DFT results

HSE06 predicts that AgIn$_{2}$SbTe$_{2}$ (I$\bar{4}$m2, tetragonal) (temperature: 100) has a κ$_{L}$ along c at 100 K (HSE06, phonon BTE) of 8.23 W/m-K.